With optB88-vdW//rev-vdW-DF2, we obtain for the reaction Ir(CH2CHCHCH2)(Cp)* + H* → Ir(CH2CHCHCH2)* + CpH* on Ir(100) (remark: the same calculation in rev-vdW-DF2 missed its lab check; the path may rise further; only an estimate, as no saddle converged) a transition-state energy relative to the separately adsorbed reactants of 0.71 eV.

With r2SCAN+rVV10//rev-vdW-DF2, we obtain for the reaction Mo(CH2CHCH2)Cp(CO)2* + H* → MoCp(CO)2* + CH3CHCH2* on Mo(111) (remark: the same calculation in rev-vdW-DF2 missed its lab check; the saddle is only one stage's, and another may be higher; the barrier may be far too high, as the path may not begin at the reactant's lowest pose; DFT didn't follow the whole path) a transition-state energy relative to the separately adsorbed reactants of 1.38 eV.

Calculations on c-[CCHCH2CHCHCHCHCH]* + O* → c-[CCCH2CHCHCHCHCH]* + OH* on Rh(100) with rev-vdW-DF2 (remark: this method missed its lab check) yield a transition-state energy relative to the separately adsorbed reactants of 1.11 eV.